Simulation summary

[r2SCAN+U] V2Cu2O7 (C2/c, #15): net magnetization = 0.00 Bohr magnetons per atom
[r²SCAN] NiFeY2 (Amm2, #38): net magnetization = 0.00 Bohr magnetons per atom
[r²SCAN] FeNiIr2 (C2/m): net magnetization = 0.00 Bohr magnetons per atom
[r²SCAN] Hf2Fe2CoIrAl2 (P-4m2): net magnetization = 0.00 Bohr magnetons per atom
[r²SCAN] InNiCoMn (F-43m, #216): net magnetization = 1.31 Bohr magnetons per atom
[r2SCAN+U] IrNiNa2O4 (P2/m, #10): net magnetization = 0.00 Bohr magnetons per atom
[r2SCAN+rVV10] CrLaTe3 (Pnma, #62): net magnetization = 0.00 Bohr magnetons per atom
[r²SCAN] Co2U (Fd-3m, #227): net magnetization = 0.27 Bohr magnetons per atom
[r2SCAN+rVV10] Np2CeRb3S6 (C2/m, #12): net magnetization = 0.75 Bohr magnetons per atom
[r2SCAN+U] RuFe2Sr3O9 (P4/mmm, #123): net magnetization = 0.00 Bohr magnetons per atom
[r²SCAN] Ir2EuBa3O9 (C2/c, #15): net magnetization = 0.33 Bohr magnetons per atom
[r²SCAN] ZnCuTi (P-62m, #189): net magnetization = 0.25 Bohr magnetons per atom